Task: estimate the rev-vdW-DF2 result for GaSb₇(PO₄)₈ (Cm).
Answer: density ρ 4.22 g/cm3 and energy above the convex hull of competing phases 24 meV per atom

Q: What does r2SCANh give for ScGeTe₃ (P2₁/m)?
A: The density ρ is 5.40 g/cm3 and the energy above the convex hull of competing phases is 90 meV per atom.

Task: estimate the r2SCAN result for Li2SrSnS4 (I-42m).
Answer: density ρ 3.22 g/cm3, energy above the convex hull of competing phases -25 meV per atom and E_coh 3.91 eV per atom
Experiment gives it a density of 3.296 g/cm³ (tetragonal, calculated from X-ray cell).

Task: estimate the r2SCAN result for BaCaNi3Ge2 (Pmma).
Answer: density ρ 5.91 g/cm3, energy above the convex hull of competing phases 44 meV per atom, E_coh 4.13 eV per atom and N(EF) 0.53 per eV per atom

Q: What does r2SCAN+rVV10 give for pyrochlore Y₂Ti₂O₇ (without spin polarization)?
A: The density ρ is 5.01 g/cm3 and the E_coh is 7.21 eV per atom.
As measured, Y2Ti2O7 (pyrochlore, Fd-3m) has a density of 5.03 g/cm³ (directly measured density).

Q: What does r2SCAN give for Mn₇Fe₃ (P2₁)?
A: The density ρ is 6.80 g/cm3, the energy above the convex hull of competing phases is 94 meV per atom, the E_coh is 3.57 eV per atom and the N(EF) is 0.71 per eV per atom.

Task: estimate the r2SCAN result for hexagonal Laves phase YRu₂.
Answer: density ρ 9.14 g/cm3, energy above the convex hull of competing phases -123 meV per atom and E_coh 5.89 eV per atom

Task: estimate the r2SCAN+rVV10 result for Ag₂InBSe₄ (I4̄).
Answer: density ρ 5.90 g/cm3, energy above the convex hull of competing phases 29 meV per atom and E_coh 3.57 eV per atom

Q: What does r2SCAN+rVV10 give for CaNiIn₄ (Cmcm) (without spin polarization)?
A: The density ρ is 7.02 g/cm3, the E_coh is 3.34 eV per atom and the N(EF) is 0.326 per eV per atom.

Q: What does r2SCAN+rVV10 give for ordered Mg₀.₂Hg₀.₈Te (I4̄m2)?
A: The density ρ is 7.06 g/cm3, the energy above the convex hull of competing phases is 7 meV per atom and the E_coh is 2.06 eV per atom.

Task: estimate the r2SCAN result for TiVMo₂ (Fm3̄m).
Answer: density ρ 8.08 g/cm3, energy above the convex hull of competing phases 69 meV per atom, E_coh 5.19 eV per atom and N(EF) 1.22 per eV per atom

Task: estimate the r2SCAN result for Ca₁₀Si₃O₁₂(SO₄)₃F₂ (P6̄).
Answer: density ρ 3.14 g/cm3, energy above the convex hull of competing phases 11 meV per atom and E_coh 5.69 eV per atom
In the lab, Ca10Si3O12(SO4)3F2 (fluorellestadite, P63/m) shows a density of 3.106 g/cm³ (calculated from X-ray cell).

Task: estimate the r2SCAN result for ScHfN2 (C2/m).
Answer: density ρ 9.13 g/cm3, energy above the convex hull of competing phases -6 meV per atom, E_coh 7.11 eV per atom and N(EF) 0.21 per eV per atom

Task: estimate the r2SCAN result for CaAlB₄ (Cmmm).
Answer: density ρ 3.00 g/cm3, energy above the convex hull of competing phases 84 meV per atom, E_coh 5.42 eV per atom and N(EF) 0.10 per eV per atom

Q: What does PBEsol give for CdCN₂ (R3̄m)?
A: The density ρ is 4.86 g/cm3 and the energy above the convex hull of competing phases is 72 meV per atom.

Q: What does r2SCAN give for BaPt3Ga2 (P6/mmm)?
A: The density ρ is 12.47 g/cm3, the energy above the convex hull of competing phases is -37 meV per atom, the E_coh is 5.02 eV per atom and the N(EF) is 0.27 per eV per atom.